Computed values

La$_2$Nb$_2$O$_{12}$SrW (space group C2/c), temperature: 600 | r2SCAN | lattice thermal conductivity κ$_L$ in the c direction at 600 K from the phonon BTE with the r2SCAN functional: 1.22 W/(m·K)